Simulation summary

| crystal | system | method | remark | result |
|---|---|---|---|---|
| conversion of Ni(CH₃N(CH₃)CH₂CHN(CH₃)CH₃)Cl₂* to NiCl₂* plus CH₃N(CH₃)CH₂CHN(CH₃)CH₃* on the NiAl(100) slab terminated by aluminum | - | harmonic transition-state theory on optB88-vdW//rev-vdW-DF2 | the same calculation in rev-vdW-DF2 missed its lab check on barriers; the saddle has no imaginary mode on a rigid slab; an earlier saddle may be higher | log10 k_fwd (s⁻¹) at 200 °C 10.8; log10 k_fwd (s⁻¹) at 300 °C 11.2; log10 k_fwd (s⁻¹) at 400 °C 11.5; log₁₀(k_−1/s⁻¹), reverse step, per site with θ = 1 for each reacting adsorbate, T = 300 °C 9.1 |
| reaction AlH3(N(CH3)3)* → AlH2(N(CH3)3)* + H* on Mo(110) precovered with 2.3 acac per nm² | 1.75 nm² cell, acac: acetylacetonate | harmonic transition-state theory on optB88-vdW//rev-vdW-DF2 | the same calculation in rev-vdW-DF2 missed its lab check on clean surfaces' barriers; it may split as it lands; the layer has a lower arrangement that the search missed; may be too fast, as any rise to the separated fragments isn't counted | log10 k_fwd (s⁻¹) at 200 °C 12.9; log10 k_fwd (s⁻¹) at 300 °C 13.0; log10 k_fwd (s⁻¹) at 400 °C 13.1 |
| decomposition of adsorbed Mo(NH₃)P(PF₃)₂ to adsorbed MoP(PF₃)₂ and NH₃ over the Mo/N-terminated (001) surface of β-Mo₂N | - | harmonic transition-state theory on RPBE//rev-vdW-DF2 | - | log10 k_fwd (s⁻¹) at 200 °C 1.4; log10 k_fwd (s⁻¹) at 300 °C 3.5; log10 k_fwd (s⁻¹) at 400 °C 4.9 |
| the reaction AlH(CH3)2* → AlH(CH3)* + CH3* on Al-terminated RuAl(100) precovered with 14.9 Al per nm² | 1.07 nm² cell | harmonic transition-state theory on RPBE//rev-vdW-DF2 | the barrier may be too high, as the path starts above the reactants' lowest state; the layer is metastable; further bonds break past the saddle | log10 k_fwd (s⁻¹) at 200 °C 4.6; log10 k_fwd (s⁻¹) at 300 °C 5.9; log10 k_fwd (s⁻¹) at 400 °C 6.8; log₁₀(k_−1/s⁻¹), reverse step, per site with θ = 1 for each reacting adsorbate, T = 300 °C 6.3; reactive sticking coefficient at 300 °C (log10) -3.5 |
| elementary step MoO₂Br₂* → MoO₂Br* + Br* on the Si termination of Mo₃Si(110) at 17.7 nm⁻² Mo precoverage | 1.35 nm² surface supercell | harmonic transition-state theory on rev-vdW-DF2 | this method missed its lab check on clean surfaces' barriers; it may split as it lands; may be too fast, as any rise to the separated fragments isn't counted | log10 k_fwd (s⁻¹) at 200 °C 11.8; log10 k_fwd (s⁻¹) at 300 °C 11.9; log10 k_fwd (s⁻¹) at 400 °C 12.0 |
| Al–F bond scission in AlF* to give Al* and F* on Al-terminated Ni₂Al₃(101̄1) | - | harmonic transition-state theory on rev-vdW-DF2 | this method missed its lab check on barriers | log10 k_fwd (s⁻¹) at 200 °C 6.0; log10 k_fwd (s⁻¹) at 300 °C 7.1; log10 k_fwd (s⁻¹) at 400 °C 7.9; log₁₀(k_−1/s⁻¹), reverse step, per site with θ = 1 for each reacting adsorbate, T = 300 °C 5.6; reactive sticking coefficient at 300 °C (log10) 0.0 |
| the reaction CH2NH2* → CHNH2* + H* on Si/Ti-terminated Ti5Si3(0001) | - | harmonic transition-state theory on RPBE//rev-vdW-DF2 | the program warned about an electronic state; the barrier may be too low, as DFT didn't follow the whole path | log10 k_fwd (s⁻¹) at 200 °C 3.2; log10 k_fwd (s⁻¹) at 300 °C 5.0; log10 k_fwd (s⁻¹) at 400 °C 6.2; log₁₀(k_−1/s⁻¹), reverse step, per site with θ = 1 for each reacting adsorbate, T = 300 °C -1.4 |
| Al(C2H5)2(Cp)(ads) → Al(C₂H₅)₂(ads) + Cp(ads) on RhAl(110) with Al/Rh termination | - | harmonic transition-state theory on optB88-vdW//rev-vdW-DF2 | the same calculation in rev-vdW-DF2 missed its lab check on barriers; an adsorbate's ring lies on the surface, and has nearly left its metal | log10 k_fwd (s⁻¹) at 200 °C 8.5; log10 k_fwd (s⁻¹) at 300 °C 9.6; log10 k_fwd (s⁻¹) at 400 °C 10.3 |
| reaction TiCp2(NH)* → TiCp2* + NH* on N/Ti-terminated TiN(100) | - | harmonic transition-state theory on RPBE//rev-vdW-DF2 | - | log10 k_fwd (s⁻¹) at 200 °C -10.7; log10 k_fwd (s⁻¹) at 300 °C -6.5; log10 k_fwd (s⁻¹) at 400 °C -3.4; log₁₀(k_−1/s⁻¹), reverse step, per site with θ = 1 for each reacting adsorbate, T = 300 °C 8.2 |
| adsorbed AlH₃I → adsorbed AlH₃ + adsorbed I on θ-CuAl₂(101) with Al/Cu termination | - | harmonic transition-state theory on optB88-vdW//rev-vdW-DF2 | the same calculation in rev-vdW-DF2 missed its lab check on barriers | log10 k_fwd (s⁻¹) at 200 °C 10.6; log10 k_fwd (s⁻¹) at 300 °C 10.9; log10 k_fwd (s⁻¹) at 400 °C 11.1; log₁₀(k_−1/s⁻¹), reverse step, per site with θ = 1 for each reacting adsorbate, T = 300 °C 8.4 |
| reaction Rh(CH2CHCHCH2)(Cp)* → Rh(CH2CHCHCH2)* + (Cp)* on Rh(111) precovered with 7.6 CO per nm² | 1.57 nm² surface supercell | harmonic transition-state theory on rev-vdW-DF2 | this method missed its lab check on clean surfaces' barriers; an adsorbate's ring lies on the surface, and has nearly left its metal; may be too fast, as any rise to the separated fragments isn't counted | log10 k_fwd (s⁻¹) at 200 °C 12.0; log10 k_fwd (s⁻¹) at 300 °C 12.2; log10 k_fwd (s⁻¹) at 400 °C 12.3 |
| the reaction HfH(NH2)CpCl2* → HfH(NH2)Cl2* + (Cp)* on Hf/N-terminated HfN(100) | - | harmonic transition-state theory on optB88-vdW//rev-vdW-DF2 | the same calculation in rev-vdW-DF2 missed its lab check on barriers | log10 k_fwd (s⁻¹) at 200 °C 5.0; log10 k_fwd (s⁻¹) at 300 °C 6.3; log10 k_fwd (s⁻¹) at 400 °C 7.3; log₁₀(k_−1/s⁻¹), reverse step, per site with θ = 1 for each reacting adsorbate, T = 300 °C 2.2 |
| the reaction CHCHCHCHCHCH* → CHCHCHCHCHC* + H* on Pt(111) | - | harmonic transition-state theory on rev-vdW-DF2 | this method missed its lab check on barriers | log10 k_fwd (s⁻¹) at 200 °C 7.0; log10 k_fwd (s⁻¹) at 300 °C 8.1; log10 k_fwd (s⁻¹) at 400 °C 8.8; log₁₀(k_−1/s⁻¹), reverse step, per site with θ = 1 for each reacting adsorbate, T = 300 °C 5.8 |
| SiCH₃* → CH₃* + Si* on the Co/Si-terminated CoSi₂(110) surface | - | harmonic transition-state theory on optB88-vdW//rev-vdW-DF2 | the same calculation in rev-vdW-DF2 missed its lab check on barriers | log10 k_fwd (s⁻¹) at 200 °C -2.5; log10 k_fwd (s⁻¹) at 300 °C 0.2; log10 k_fwd (s⁻¹) at 400 °C 2.0; log₁₀(k_−1/s⁻¹), reverse step, per site with θ = 1 for each reacting adsorbate, T = 300 °C 5.2 |
| reaction Si₂H₆(a) + F(a) → SiH₃SiH₂(a) + HF(a) on Si-terminated (112) tetragonal MoSi₂ precovered to 14.5 F per nm² | 1.24 nm² surface supercell | harmonic transition-state theory on RPBE//rev-vdW-DF2 | the surface itself rearranges; the layer rearranges into a lower form than its reference; the layer has a lower arrangement that the search missed; the barrier may be too high, as the path starts above the reactants' lowest state; the layer rearranges into a higher form than its reference, and a lower one may exist; may include a further rebuilding of the surface | lg(k_f/s⁻¹) at 200 °C, site-normalised, unit coverages -21.7; lg(k_f/s⁻¹) at 300 °C, site-normalised, unit coverages -15.7; lg(k_f/s⁻¹) at 400 °C, site-normalised, unit coverages -11.6 |
| H elimination from adsorbed Ir(hfac)(CO)₂, Ir(hfac)(CO)₂* → Ir(CF₃C(O)CC(CF₃)O)(CO)₂* + H*, on Ir(211) at an Si precoverage of 2.2 nm⁻² | 1.82 nm² cell, hfac: hexafluoroacetylacetonate | harmonic transition-state theory on optB88-vdW//rev-vdW-DF2 | the same calculation in rev-vdW-DF2 missed its lab check on clean surfaces' barriers; may be too fast, as any rise to the separated fragments isn't counted | log10 k_fwd (s⁻¹) at 200 °C 5.6; log10 k_fwd (s⁻¹) at 300 °C 7.0; log10 k_fwd (s⁻¹) at 400 °C 8.0; reactive sticking coefficient at 300 °C (log10) 0.0 |
| surface reaction Si₃H₈* → SiH₃SiHSiH₃* + H* on silicon-terminated NiSi₂(111) precovered with 5.2 CH₂CHCH₂/nm² | 1.15 nm² surface supercell | harmonic transition-state theory on r2SCAN+rVV10//rev-vdW-DF2 | the same calculation in rev-vdW-DF2 missed its lab check on clean surfaces' barriers; the surface itself rearranges; the layer has a lower arrangement that the search missed; the layer rearranges into a lower form than its reference; the search may have missed a lower arrangement of the layer; the barrier may be too low, as DFT didn't follow the whole path | log10 k_fwd (s⁻¹) at 200 °C -1.7; log10 k_fwd (s⁻¹) at 300 °C 0.6; log10 k_fwd (s⁻¹) at 400 °C 2.2; log₁₀(k_−1/s⁻¹), reverse step, per site with θ = 1 for each reacting adsorbate, T = 300 °C 3.8 |
| reaction Al(CH3)2Cl* → Al(CH3)2* + Cl* on Al-terminated γ-TiAl(110) precovered with 4.4 N(CH3)2 per nm² | 1.37 nm² surface supercell | harmonic transition-state theory on r2SCAN+rVV10//rev-vdW-DF2 | the same calculation in rev-vdW-DF2 missed its lab check on clean surfaces' barriers; the saddle has no imaginary mode on a rigid slab; the layer rearranges into a higher form than its reference, and a lower one may exist; the slab's lower magnetic state isn't used; may be too fast, as any rise to the separated fragments isn't counted | log10 k_fwd (s⁻¹) at 200 °C 1.4; log10 k_fwd (s⁻¹) at 300 °C 2.8; log10 k_fwd (s⁻¹) at 400 °C 3.8; log10 γ (reaction probability per gas-phase collision with the surface, no blocking by the layer, 300 °C) -9.5 |
| reaction SiH3CH3* → CH3* + SiH3* on Si-terminated PtSi(011) (axes b < a < c) precovered with 6.3 Cl per nm² | 1.58 nm² surface supercell | harmonic transition-state theory on rev-vdW-DF2 | this method missed its lab check on clean surfaces' barriers; the surface itself rearranges; only an estimate, as no saddle converged | log10 k_fwd (s⁻¹) at 200 °C -11.6; log10 k_fwd (s⁻¹) at 300 °C -7.8; log10 k_fwd (s⁻¹) at 400 °C -5.1; log₁₀(k_−1/s⁻¹), reverse step, per site with θ = 1 for each reacting adsorbate, T = 300 °C -2.2 |
| reaction AlH3(N(CH3)3)* → AlH3* + N(CH3)3* on Al-terminated Al3Ti(110) precovered with 7.1 CH3 per nm² | 1.4 nm² surface supercell | harmonic transition-state theory on rev-vdW-DF2 | this method missed its lab check on clean surfaces' barriers; an adsorbed state may be short-lived; the layer has a lower arrangement that the search missed; the search may have missed a lower arrangement of the layer; the layer is metastable; may be too fast, as any rise to the separated fragments isn't counted | log10 k_fwd (s⁻¹) at 200 °C 11.4; log10 k_fwd (s⁻¹) at 300 °C 11.8; log10 k_fwd (s⁻¹) at 400 °C 12.1 |
| RuOF₄* + Si* → RuOF₃* + SiF* on Ru(0001) predosed to 11.8 Si per nm² | 1.02 nm² surface supercell | harmonic transition-state theory on r2SCAN+rVV10//rev-vdW-DF2 | the same calculation in rev-vdW-DF2 missed its lab check on clean surfaces' barriers; the surface itself rearranges; an adsorbed state may be short-lived; it may split as it lands; the layer has a lower arrangement that the search missed; the barrier may be too high, as the path starts above the reactants' lowest state; the layer rearranges into a higher form than its reference, and a lower one may exist; only an estimate, as no saddle converged; may be too fast, as any rise to the separated fragments isn't counted | lg(k_f/s⁻¹) at 200 °C, site-normalised, unit coverages -5.2; lg(k_f/s⁻¹) at 300 °C, site-normalised, unit coverages -2.0; lg(k_f/s⁻¹) at 400 °C, site-normalised, unit coverages 0.2 |
| SiBr₃* → SiBr₂* + Br* on Si-terminated HfSi(210) (b < c < a) | - | harmonic transition-state theory on rev-vdW-DF2 | this method missed its lab check on barriers | log10 k_fwd (s⁻¹) at 200 °C 12.0; log10 k_fwd (s⁻¹) at 300 °C 12.1; log10 k_fwd (s⁻¹) at 400 °C 12.2; log₁₀(k_−1/s⁻¹), reverse step, per site with θ = 1 for each reacting adsorbate, T = 300 °C 8.0 |
| the reaction W((CH3)3CN)2(N(CH3)2)2* → W((CH3)3CN)2(N(CH3)2)* + N(CH3)2* on Si-terminated tetragonal WSi2(112) | - | harmonic transition-state theory on RPBE//rev-vdW-DF2 | the saddle has no imaginary mode on a rigid slab; the surface itself rearranges; the barrier may be too low, as DFT didn't follow the whole path | log10 k_fwd (s⁻¹) at 200 °C 11.2; log10 k_fwd (s⁻¹) at 300 °C 11.6; log10 k_fwd (s⁻¹) at 400 °C 11.8; log₁₀(k_−1/s⁻¹), reverse step, per site with θ = 1 for each reacting adsorbate, T = 300 °C -2.8; reactive sticking coefficient at 300 °C (log10) -12.4 |
| splitting of SiICH₂CHCH₂* into CH₂CHCH₂* and SiI* on the (010) face of NiSi terminated by nickel and silicon (b the shortest axis, c the longest) | - | harmonic transition-state theory on r2SCAN+rVV10//rev-vdW-DF2 | the same calculation in rev-vdW-DF2 missed its lab check on barriers; the saddle has no imaginary mode on a rigid slab; the barrier may be too low, as DFT didn't follow the whole path | log10 k_fwd (s⁻¹) at 200 °C 0.2; log10 k_fwd (s⁻¹) at 300 °C 2.4; log10 k_fwd (s⁻¹) at 400 °C 4.0; log₁₀(k_−1/s⁻¹), reverse step, per site with θ = 1 for each reacting adsorbate, T = 300 °C 2.1 |
| the reaction SiH3CH3* → CH3* + SiH3* on Si-terminated C54-TiSi2(111) precovered with 1.7 C6H6 per nm² | 1.82 nm² cell | harmonic transition-state theory on rev-vdW-DF2 | this method missed its lab check on clean surfaces' barriers; an adsorbed state may be short-lived | log10 k_fwd (s⁻¹) at 200 °C 3.4; log10 k_fwd (s⁻¹) at 300 °C 4.9; log10 k_fwd (s⁻¹) at 400 °C 6.0 |
| reaction Al(CH3CH(CH2)CH3)(MeCp)* → Al(CH3CH(CH2)CH3)* + (MeCp)* on Al/Sc-terminated Al3Sc(111) | - | harmonic transition-state theory on RPBE//rev-vdW-DF2 | no saddle, as the path falls straight to the products | log10 k_fwd (s⁻¹) at 200 °C 9.6; log10 k_fwd (s⁻¹) at 300 °C 10.0; log10 k_fwd (s⁻¹) at 400 °C 10.3; log₁₀(k_−1/s⁻¹), reverse step, per site with θ = 1 for each reacting adsorbate, T = 300 °C 2.5 |
| reaction Si2H6* → 2 SiH3* on Si-terminated IrSi(011) (axes b < a < c) precovered with 7.6 Si per nm² | 1.57 nm² surface supercell | harmonic transition-state theory on r2SCAN+rVV10//rev-vdW-DF2 | the same calculation in rev-vdW-DF2 missed its lab check on clean surfaces' barriers | log10 k_fwd (s⁻¹) at 200 °C 4.7; log10 k_fwd (s⁻¹) at 300 °C 5.9; log10 k_fwd (s⁻¹) at 400 °C 6.7; log₁₀(k_−1/s⁻¹), reverse step, per site with θ = 1 for each reacting adsorbate, T = 300 °C -5.0; reactive sticking coefficient at 300 °C (log10) -5.8 |
| reaction Al(CH3CH(CH2)CH3)Cl2* → AlCl2* + CH3CH(CH2)CH3* on Al/Cu-terminated η2-CuAl(001) (axes b < c < a) | - | harmonic transition-state theory on r2SCAN+rVV10//rev-vdW-DF2 | the same calculation in rev-vdW-DF2 missed its lab check on barriers | log10 k_fwd (s⁻¹) at 200 °C 5.8; log10 k_fwd (s⁻¹) at 300 °C 7.0; log10 k_fwd (s⁻¹) at 400 °C 7.9; log₁₀(k_−1/s⁻¹), reverse step, per site with θ = 1 for each reacting adsorbate, T = 300 °C 10.0; reactive sticking coefficient at 300 °C (log10) 0.0 |
| reaction Co(CH3C(CH2)CH3)(tmeda)Cl* → Co(tmeda)Cl* + CH3C(CH2)CH3* on Al/Co-terminated CoAl(110) | tmeda: tetramethylethylenediamine | harmonic transition-state theory on RPBE//rev-vdW-DF2 | a bond is so stretched that an adsorbate may be little more than its pieces | log10 k_fwd (s⁻¹) at 200 °C 11.9; log10 k_fwd (s⁻¹) at 300 °C 12.5; log10 k_fwd (s⁻¹) at 400 °C 12.9 |
| splitting of surface-bound SiHCl₃ into surface-bound SiCl₃ and H on the Co/Si-terminated (100) face of CoSi already carrying 3.4 CH₂CHCH₂ adsorbates per square nanometer | 1.17 nm² surface supercell | harmonic transition-state theory on rev-vdW-DF2 | this method missed its lab check on clean surfaces' barriers; the layer rearranges into a higher form than its reference, and a lower one may exist; may be too fast, as any rise to the separated fragments isn't counted | log10 k_fwd (s⁻¹) at 200 °C 12.4; log10 k_fwd (s⁻¹) at 300 °C 12.6; log10 k_fwd (s⁻¹) at 400 °C 12.7; log10 γ (reaction probability per gas-phase collision with the surface, no blocking by the layer, 300 °C) 0.0 |